Simulation summary

SnNa2Cl5F (#8); PBEsol; electron band mass: 0.59 m_e
Ba3SiSeS3O (R3m); LDA; electron band mass: 0.69 m_e